Computed values

Within r2SCAN+rVV10//rev-vdW-DF2, SiHI$_{2}$* on Mo$_{3}$Si(110) (Si-terminated) with 4.4 Cl per nm² pre-adsorbed (1.35 nm² cell) (remark: the same calculation in rev-vdW-DF2 missed its lab check on clean surfaces; the layer rearranges into a higher form than its reference, and a lower one may exist) is found to have a formation energy (against HI(g), SiH4(g) and H2(g)) of -3.37 eV. Within rev-vdW-DF2, adsorbed NH$_{2}$ on Mo(321) with preadsorbed NH at 12.6 per nm² (1.11 nm² cell) (remark: this method missed its lab check on clean surfaces) is found to have a formation energy (against NH3(g) and H2(g)) of -1.58 eV and a change in adsorption energy from the clean surface (positive if weaker) of 0.15 eV. Within HSE06 (relaxed in HSE06), interstitial O in amorphous InGaZnO4 of low density (4.75 g/cm³) (at a site where it rests at charge 0 as a peroxide ion, with O bonded to Ga at 1.90 Å, In at 2.28 Å, and O bonded to Zn at 2.15 Å, In at 2.25 Å, In at 2.26 Å, Fermi level at the conduction band minimum, against ½O2) (remark: a learned potential made the glass; not checked against measurements, and a related check on crystals missed; one site in one model; includes a lasting rearrangement of the glass; a lower form of another sort isn't counted) is found to have a formation energy (charge -1) of 0.03 eV. Within rev-vdW-DF2, CH2OH adsorbed on Ir(211) precovered with 1.6 (EtCp) per nm² (1.82 nm² cell) (remark: this method missed its lab check on clean surfaces) is found to have a formation energy (against CH4(g), H2O(g) and H2(g)) of 0.46 eV.